Simulation summary

the study of a defect (r2SCAN, against HSE06's band edges) gives arsenic incorporated on the selenium sublattice in BaO$_6$PdSe$_2$ (C2/c) a defect's formation energy in mid-gap, under the growth that favours it of 1.17 eV.